Computed values

Compound  Space group  Method  Remark  Energy of mixing from In2BP2As and In2AlP2As in the Cm structure [meV/atom]
Al1 As2 B1 In4 P4  No. 1  DFT (LDA)  doubtful: it includes the strain energy of another functional's geometry  1.345